{"compound": "chlorinated rutile TiO2(110), with 2.6 terminal Cl and 2.6 bridging Cl per nm²", "system": "surface Ti atom (bonded to 5 O and Cl; 2.7 Å below the adsorbate-free surface's top heavy atom) beside reacted F2 (split into 2 × F (on Ti)), adsorbed at an areal density of 0.87/nm²", "method": "r²SCAN+rVV10", "remark": "other products may be lower", "shortest Ti-O bond distance [Å]": 1.80, "longest Ti–O bond [Å]": 1.96, "bonded Ti–Cl distance [Å]": 2.76}